compound  symmetry  case  theory  remark  result
Ti3Cu  Pm-3m  -  BLYP  -  lowest zone-center optical phonon frequency (negative if imaginary) 136.3 1/cm
tetragonal ordered Ge₀.₅Sn₀.₅Ti₂C₂  I-4  -  MACE-MPA-0 (machine-learned potential)  -  lowest zone-center optical phonon frequency (negative if imaginary) 76.09 1/cm
cubic Sr₂ScAuO₆  Fm-3m  -  PBEsol  -  lowest zone-center optical phonon frequency (negative if imaginary) -149.2 1/cm; average high-frequency dielectric constant 5.950; isotropically averaged refractive index n(λ → ∞) 2.439; signed birefringence (n_ε − n_ω) 0.000
orthorhombic Ti₃Ga₃Al₂  Pmmm  -  HSEsol  -  lowest zone-center optical phonon frequency (negative if imaginary) 121.4 1/cm
tetragonal copper tantalum selenide  I-42m  -  PET-OMat-S (machine-learned potential)  -  lowest zone-center optical phonon frequency (negative if imaginary) 51.59 1/cm
monoclinic In₅N₂As₂Sb  Cm  -  PET-MAD-S 1.6 (machine-learned potential)  -  lowest zone-center optical phonon frequency (negative if imaginary) 41.84 1/cm
tetragonal Ti₂Rh₂CoCuAl₂  P-4m2  -  LDA  -  lowest zone-center optical phonon frequency (negative if imaginary) 114.3 1/cm
MgIr2Sn2  P-3m1  -  PBEsol  -  lowest zone-center optical phonon frequency (negative if imaginary) 75.91 1/cm
RhNiAgIn3  Amm2  -  MACE-MPA-0 (machine-learned potential)  -  lowest zone-center optical phonon frequency (negative if imaginary) 19.06 1/cm
cubic CoAl₂  Fm-3m  -  vdW-DF3-opt1  -  lowest zone-center optical phonon frequency (negative if imaginary) 277.3 1/cm
monoclinic Cu₂HgSnS₂Se₂  C2  -  PET-OMAD-S (machine-learned potential)  -  lowest zone-center optical phonon frequency (negative if imaginary) 37.31 1/cm
tetragonal Eu₃TiPt₄  P4/mmm  -  PBEsol  -  lowest zone-center optical phonon frequency (negative if imaginary) 34.95 1/cm
monoclinic Sc₂GeO₅  C2/c  +2% [010] uniaxial strain  PBEsol  -  lowest zone-center optical phonon frequency (negative if imaginary) 94.02 1/cm; average high-frequency dielectric constant 3.994; isotropically averaged refractive index n(λ → ∞) 1.998
triclinic PdS₂Br₆  P-1  -  SevenNet-0+D3(BJ) (machine-learned potential)  -  lowest zone-center optical phonon frequency (negative if imaginary) 28.08 1/cm
monoclinic Fe₇Sn₇F₃₄  C2/m  -  PBEsol  not the ground state  lowest zone-center optical phonon frequency (negative if imaginary) -63.43 1/cm
Zr3Zn4Si2  P-62m  -  PBEsol  -  lowest zone-center optical phonon frequency (negative if imaginary) 85.27 1/cm
InAl3BP5  Cm  -  MACE-MPA-0 (machine-learned potential)  -  lowest zone-center optical phonon frequency (negative if imaginary) 75.59 1/cm
monoclinic C₄H₃BrN₂  P2₁/c  -  HSE06+D3(BJ)  -  lowest zone-center optical phonon frequency (negative if imaginary) 23.62 1/cm
trigonal Al₂H₂FBr₃  P3m1  -  PET-MAD-S 1.6+D3(BJ) (machine-learned potential)  -  lowest zone-center optical phonon frequency (negative if imaginary) -212.7 1/cm
trigonal Mn₃Co₅Pd₂  P3m1  -  PET-OMat-S (machine-learned potential)  -  lowest zone-center optical phonon frequency (negative if imaginary) 44.76 1/cm
rhombohedral CoLa₂MnO₆  R-3  -  r2SCAN  -  lowest zone-center optical phonon frequency (negative if imaginary) -126.8 1/cm
orthorhombic Nb₃Mo₂Co  Cmmm  -  MACE-MPA-0 (machine-learned potential)  -  lowest zone-center optical phonon frequency (negative if imaginary) 107.1 1/cm
trigonal MgY₂S₃  P-3m1  -  HSE03  -  lowest zone-center optical phonon frequency (negative if imaginary) 120.3 1/cm
cubic Sc₃As₄  I-43d  -  PET-OMat-S (machine-learned potential)  -  lowest zone-center optical phonon frequency (negative if imaginary) 39.25 1/cm
ScZrP2  R-3m  -  PBEsol  -  lowest zone-center optical phonon frequency (negative if imaginary) 180.9 1/cm
orthorhombic SrCu₃InTe₄  Ama2  -  SevenNet-l3i5 (machine-learned potential)  -  lowest zone-center optical phonon frequency (negative if imaginary) 25.35 1/cm
BaMnAl6  P4/mmm  -  MACE-MPA-0 (machine-learned potential)  -  lowest zone-center optical phonon frequency (negative if imaginary) 82.15 1/cm
tetragonal NbNiCo₂  P4/mmm  -  PET-OMat-S (machine-learned potential)  -  lowest zone-center optical phonon frequency (negative if imaginary) 168.5 1/cm
tetragonal LaAg₆Si₂  P4/mmm  -  PET-OMAD-S (machine-learned potential)  -  lowest zone-center optical phonon frequency (negative if imaginary) 77.37 1/cm
tetragonal Y₂W  I4/mmm  -  SevenNet-0 (machine-learned potential)  -  lowest zone-center optical phonon frequency (negative if imaginary) 84.53 1/cm
orthorhombic Y₄PtGa₃  Imm2  -  PET-MAD-S 1.6 (machine-learned potential)  -  lowest zone-center optical phonon frequency (negative if imaginary) 45.48 1/cm
trigonal divanadium carbide  P-3m1  constrained to the Ta₂C lattice  r2SCAN  -  lowest zone-center optical phonon frequency (negative if imaginary) 161.4 1/cm